- HfO2 [Pmn21], (100) surface, 6.8 Å film: r²SCAN ionization potential 6.01 eV